| Compound | Symmetry | Case | Theory | Remark | Highest optical phonon frequency at Γ [1/cm] |
|---|---|---|---|---|---|
| C$_{38}$H$_{22}$ | P2$_1$/c, No. 14 | - | r²SCAN+D3(BJ) | without LO-TO splitting | 3210 |
| Na$_2$PuCl$_6$ | C2/m, No. 12 | - | PET-OMat-S (machine-learned potential) | without LO-TO splitting | 281 |
| CuInSTe | R3m, No. 160 | - | HSE06 | without LO-TO splitting | 239 |
| TaCrW$_2$C$_3$ | R3m, No. 160 | - | PET-OMat-S (machine-learned potential) | without LO-TO splitting | 682 |
| MgAuSb | F$\bar{4}$3m, No. 216 | ε$_{biax}$ = +2% in the (001) plane | PBEsol | without LO-TO splitting | 208 |
| Rh$_2$CoSe$_6$ | C2/m, No. 12 | - | PET-OMat-S (machine-learned potential) | without LO-TO splitting | 263 |
| LaTa2Ge2 | I4/mmm | - | PET-OMAD-S (machine-learned potential) | without LO-TO splitting | 216 |
| Cr$_4$RhPt | F$\bar{4}$3m, No. 216 | - | PET-OMat-S (machine-learned potential) | without LO-TO splitting | 284 |
| Co$_4$ZnIn$_3$ | P4/mmm, No. 123 | - | HISS | without LO-TO splitting | 231 |
| Ti2MnPt2CuMg2 | P-4m2 | - | MACE-MPA-0 (machine-learned potential) | without LO-TO splitting | 316 |
| Cr$_2$TaHfC$_4$ | P2/m, No. 10 | - | PBEsol | not the ground state; without LO-TO splitting | 703 |
| Mo$_2$Co$_5$Ru | Amm2, No. 38 | - | SevenNet-l3i5 (machine-learned potential) | without LO-TO splitting | 270 |
| PdAuIn | I4mm | - | PET-OMAD-S (machine-learned potential) | without LO-TO splitting | 149 |
| WAu$_5$ | P$\bar{6}$2m, No. 189 | - | EAM (force field) | without LO-TO splitting | 123 |
| Hf3AlP | Cmcm | - | PET-OMat-S (machine-learned potential) | without LO-TO splitting | 441 |
| Co$_6$HfGe$_4$ | P$\bar{6}$m2, No. 187 | - | PET-OMat-S (machine-learned potential) | without LO-TO splitting | 326 |